crystal & symmetry & case & theory & remark & result & measured \\
\hline
lakargiite (calcium zirconium trioxide) & - & (001) surface plane, 8.3 Å thick film & hybrid DFT (HSE06) & - & surface energy σ 1.25 J m⁻² & - \\
monoclinic CaNb$_{2}$O$_{6}$ (calcium metaniobate) & C2/m & neutral calcium vacancy (V$_{Ca}$), supercell size: 36 atoms & HLE17 & - & total spin magnetic moment of the cell 2 Bohr magnetons; max. atomic spin moment m$_{s}$ 0.305 Bohr magnetons & - \\
tetragonal OS$_{5}$W$_{2}$ & I4/mmm & - & DFT (r2SCAN) & - & V/N 22.9 Å3/atom & - \\
SnGe2 & Cmcm & - & OFR2 & - & near-Fermi-level density of states (DOS, window half-width ≈ 0.4 eV) 0.187 states/eV per atom & - \\
tetragonal H$_{5}$MgRb$_{3}$ & I4/mcm & gold-for-magnesium substitution (Au$_{Mg}$), substituted fraction x = 1/4 & WC & doubtful: it includes the strain energy of another functional's geometry & substitutional energy 0.96 eV & - \\
monoclinic CuGeInSe$_{4}$ & C2 & - & evGW@r2SCAN & - & calculated band gap 1.71 eV & CuGeInSe4 (tetragonal): band gap 1.23 eV \\
Ti2Co5Cu & I4/mmm & - & DFT (PBEsol) & doubtful: the cell and its end members may not have kept one structure & ΔH$_{mix}$ relative to TiCu$_{3}$ (Pm-3m) and TiCo$_{3}$ (Pm-3m) -39.95 meV atom⁻¹ & - \\
Ti3NbNi4 & I4mm & - & DFT (PBEsol) & - & near-Fermi-level density of states (DOS, window half-width ≈ 0.4 eV) 0.943 states/eV per atom; G$_{Hill}$ 62.06 GPa; aggregate Young's modulus Y (VRH) 166.4 GPa; Γ-point frequency of the computational cell's topmost phonon branch 283.3 cm-1; ΔH$_{mix}$ relative to TiNi (P4/nmm) and NbNi (P4/nmm) -25.26 meV atom⁻¹; ν$_{VRH}$ 0.341 & - \\
MoSeTe & P-3m1 & neutral Se vacancy (site 2 of 2), 36-atom cell & r2SCAN+rVV10 & - & average outward breathing displacement of the defect's nearest neighbours 0.070 angstrom; maximum host-atom displacement Δr$_{max}$ 0.169 angstrom & - \\
rhombohedral Mo$_{7}$Nb & R-3m & - & DFT (PBEsol) & - & near-Fermi-level density of states (DOS, window half-width ≈ 0.4 eV) 0.553 states/eV per atom & - \\
tetragonal GdKNaO$_{5}$Ta(100) surface & P4/nmm & 8.5 Å thick film & DFT (PBEsol) & - & electron affinity χ 1.20 eV & - \\
orthorhombic ordered In$_{0.75}$Al$_{0.25}$N & Amm2 & neutral indium vacancy (V$_{In}$) (site 2 of 2), 32-atom supercell, elemental reference states & AM05 & doubtful: it includes the strain energy of another functional's geometry & ΔE$_{f}$ 6.06 eV & - \\
monoclinic NNbTa(010) surface & P2$_{1}$/m & 4.6 Å thick film & DFT (PBEsol) & - & surface energy σ 2.93 J m⁻² & - \\
CuGaPd & - & film with its surfaces parallel to the (100) planes, ~8 Å thick, outermost Cu replaced by Pt & DFT (r2SCAN) & - & work function 4.76 eV & - \\
tetragonal Al$_{2}$BaSn$_{2}$ & I4/mmm & neutral barium vacancy (V$_{Ba}$), supercell size: 25 atoms & DFT (PBEsol) & - & near-Fermi-level density of states (DOS, window half-width ≈ 0.4 eV) 0.409 states/eV per atom & - \\
monoclinic Ir$_{4}$Rh & C2/m & - & DFT (PBEsol) & - & near-Fermi-level density of states (DOS, window half-width ≈ 0.4 eV) 0.994 states/eV per atom & - \\
cubic AlTi$_{2}$W & Fm-3m & zirconium-for-titanium substitution (Zr$_{Ti}$), substituted fraction x = 1/16 & DFT (PBEsol) & - & substitutional energy 0.50 eV & - \\
Ta2Cr & I4/mmm & - & DFT (PBEsol) & - & compression modulus 223 GPa & - \\
tetragonal BiCa$_{2}$Pd$_{9}$ & P4/mmm & neutral calcium vacancy (V$_{Ca}$), supercell size: 24 atoms & HISS & - & near-Fermi-level density of states (DOS, window half-width ≈ 0.4 eV) 0.422 states/eV per atom & - \\
rhombohedral CuS$_{8}$Sc$_{4}$Y & R3m & neutral scandium vacancy (V$_{Sc}$) (6-fold site), 28-atom supercell, elemental reference states & DFT (r2SCAN) & - & ΔE$_{f}$ 8.44 eV & - \\
trigonal ordered Sn$_{0.5}$Si$_{2.5}$Ge$_{2}$C & P3m1 & - & DFT (PBEsol) & - & near-Fermi-level density of states (DOS, window half-width ≈ 0.4 eV) 0.105 states/eV per atom & - \\
monoclinic AlGa$_{3}$N$_{3}$P & Pm & neutral nitrogen self-interstitial (N$_{i}$), supercell size: 32 atoms & LMBJ & - & total spin magnetic moment of the cell 1 Bohr magnetons; max. atomic spin moment m$_{s}$ 0.203 Bohr magnetons & - \\
tetragonal Ag$_{3}$Cl$_{4}$Li & I-42m & - & DFT (PBEsol) & without LO-TO splitting & highest phonon wavenumber at q = 0 (without LO–TO splitting) 328 cm-1 & - \\
In2Ga2TeSe2S & Pm & - & rev-vdW-DF2 & - & V/N 28.2 Å3/atom & - \\